Calculated properties

- CaB₂Se₄ (I4/m): HSE06 volumetric mass density 4.035 g/cm³, average nearest-neighbour interatomic distance 2.192 Å, cell length a 7.522 Å, c lattice constant 5.493 Å, mean distance between the selenium site and the 2 closest atoms 2.063 Å
- RhCo₃ (Imm2): LDA ΔH_f 0.06 eV atom⁻¹
- C₆H₁₂N₂PdS₄ (P1̄): rVV10 cell volume per atom 11.1 Å^3/atom
- IrFeBi₂O₈ (Cmmm): SevenNet-l3i5 (machine-learned potential) bulk modulus B_0 131 GPa